DFT results

Crystal; Case; Method; Remark; Result
amorphous InGaZnO₄ surface carrying 6.9 × 10¹⁴ OH/cm²; band of the O-H stretch of weakly hydrogen-bonded OH bonded to Ga (one mode per cell) at the reacting site before the step O-H* + SiH3(NiPr2) → O-SiH3* + HNiPr2, 1.2 nm² cell; GGA-PBEsol; "not checked against measurements; one small patch, and a learned potential made the glass; rough, from few k-points"; infrared intensity (per cell, summed over both in-plane directions) 420 km/mol
hydroxylated (101) face of α-cristobalite SiO₂ with 4.9 OH nm⁻² present as single silanols; band of the Si-O stretch of OH bonded to Hf and Si (one mode per cell) at the reacting site before the step O-HfCl3* + H2 → O-HfHCl2* + HCl (earlier: HfCl4 binds at O-H and loses Cl as HCl), 1.6 nm² cell; GGA-PBEsol; "not checked against measurements; less sure, as it couples to atoms that were held"; infrared intensity (per cell, field normal to the surface) 31 km/mol
NH₂/NH-terminated β-Si₃N₄(0001) (6.0 NH₂ nm⁻², 6.0 NH nm⁻²); band of the antisymmetric Si-N stretch of NH2 bonded to two Si (one mode per cell) at the reacting site after the step N-H* + MoCl5 → N-MoCl4* + HCl, 1.5 nm² cell; GGA-PBEsol; "not checked against measurements; other bonds also changed, which the equation doesn't show; the product may have lower forms; less sure, as it couples to atoms that were held"; infrared intensity (per cell, field normal to the surface) 0.4 km/mol
otherwise H-passivated Si(001)-(2×1) surface; band of the antisymmetric Si-H stretch of SiH3 bonded to Si (2 modes per cell) at the reacting site after the step SiH3Cl(g) → SiH3* + Cl* (at the two atoms of one dimer (bare Si and bare Si)), 2.4 nm² cell; r²SCAN+rVV10; "not checked against measurements; the product may have lower forms"; infrared intensity (per cell, field normal to the surface) 9.6 km/mol
Ir(111) with a (2×2) O adlayer at quarter-monolayer coverage in fcc hollows; "band of the skeletal bend at CH bonded to two C and Ir (the 3rd highest in wavenumber of 4 such; one mode per cell) at the reacting site after the step RuCp2 → Ru(C5H5)* + C5H5*, 1.0 nm² cell"; r²SCAN+rVV10; "not checked against measurements; the product may have lower forms"; infrared intensity (per cell, field normal to the surface) 0.0 km/mol
hydroxylated m-HfO₂(1̄11) (2.3 terminal OH and 2.3 μ-OH per nm²); band of the Hf-O stretch of OH bonded to two Hf (one mode per cell) at the reacting site before the step O-MoF5* + H2O → O-MoF4(OH)* + HF (earlier: MoF6 binds at O-H and loses F as HF), 1.3 nm² cell; GGA-PBEsol; "not checked against measurements; other bonds also changed, which the equation doesn't show; less sure, as it couples to atoms that were held"; infrared intensity (per cell, field normal to the surface) 0.6 km/mol
clean Mo(110) surface; "band of the Mo-C stretch of CH3 bonded to Mo and Si (mixed with the skeletal bend at Si bonded to three C and three Mo; one mode per cell) at the reacting site before the step F* + SiMe3* → SiMe3F (earlier: SiMe3F dissociates at its bond to F), 1.1 nm² cell"; GGA-PBEsol; not checked against measurements; infrared intensity (per cell, field normal to the surface) 4.1 km/mol
ruthenium(0001) carrying a quarter monolayer of oxygen in hcp hollows, (2×2); "band of the antisymmetric Ti-O stretch of O bonded to three Ru and Ti (mixed with the Ru-O stretch of O bonded to three Ru and Ti; symmetric Ti-N stretch of N bonded to two C and Ti; one mode per cell) at the reacting site after the step Ti(NMe2)4 → Ti(NMe2)3* + NMe2*, 1.0 nm² cell"; GGA-PBEsol; "not checked against measurements; the product may have lower forms"; infrared intensity (per cell, field normal to the surface) 14 km/mol
hexagonal La₂O₃(0001) hydroxylated to 10.0 OH groups per nm²; band of the O-H stretch of OH bonded to three La (one mode per cell) at the reacting site after the step O-H* + O-HfCl3* → (O)2HfCl2* + HCl (earlier: HfCl4 binds at O-H and loses Cl as HCl), 1.2 nm² cell; GGA-PBEsol; "not checked against measurements; one of several forms of this termination; the product may have lower forms"; infrared intensity (per cell, field normal to the surface) 15 km/mol
H-passivated Si₀.₅Ge₀.₅(100)-2×1 surface with one H atom per dimer atom; band of the bend of GeH bonded to Ge and two Si (2 modes per cell) at the reacting site before the step Si-H* + Hf(NEtMe)4 → Si-Hf(NEtMe)3* + HNEtMe, 1.2 nm² cell; GGA-PBEsol; "not checked against measurements; one random arrangement of the alloy; rough, from few k-points"; infrared intensity (per cell, summed over both in-plane directions) 930 km/mol
bare (010) facet of β-phase Ga₂O₃; "band of the rock of CH3 bonded to Si (mixed with the antisymmetric Si-C stretch of CH3 bonded to Si; the 2nd highest in wavenumber of 3 such; 2 modes per cell) at the reacting site after the step SiMe3(NMe2) → SiMe3* + NMe2*, 1.4 nm² cell"; GGA-PBEsol; "not checked against measurements; the product may have lower forms; rough, from few k-points"; infrared intensity (per cell, summed over both in-plane directions) 65 km/mol
bare Al(111); band of the symmetric C-H stretch of CH3 bonded to N (2 modes per cell) at the reacting site before the step SiMe3* → SiMe2* + Me* (earlier: SiMe3(NMe2) dissociates at its bond to NMe2), 1.1 nm² cell; GGA-PBEsol; not checked against measurements; infrared intensity (per cell, field normal to the surface) 6.6 km/mol
hydroxylated α-Al2O3(0001), with 15.3 bridging OH per nm²; "band of the O-H stretch of OH bonded to two Al (the lower in wavenumber of 2 such; 3 modes per cell) at the reacting site before the step Ru(dmbd)(CO)3 → Ru(dmbd)(CO)2* + CO (dmbd = 2,3-dimethylbutadiene), 1.4 nm² cell"; GGA-PBEsol; "not checked against measurements; rough, from few k-points"; infrared intensity (per cell, summed over both in-plane directions) 80 km/mol
Ge(100)-(2×1), with one OH and one H on each dimer, and every OH on the same side of the row; "band of the torsion of OH bonded to Ge (the higher in wavenumber of 2 such; one mode per cell) at the reacting site after the step O-H* + SiMe3(NMe2) → O-SiMe3* + HNMe2, 1.3 nm² cell"; rev-vdW-DF2; "not checked against measurements; the product may have lower forms"; infrared intensity (per cell, field normal to the surface) 1.1 km/mol
hydroxylated bixbyite-phase In₂O₃(111) with 3.4 × 10¹⁴ bridging OH per cm²; "band of the rock of CH3 bonded to Si (mixed with the antisymmetric Si-C stretch of CH3 bonded to Si; the 3rd highest in wavenumber of 3 such; 2 modes per cell) at the reacting site after the step O-H* + SiMe3(NMe2) → O-SiMe3* + HNMe2, 1.8 nm² cell"; GGA-PBEsol; "not checked against measurements; the product may have lower forms"; infrared intensity (per cell, field normal to the surface) 0.1 km/mol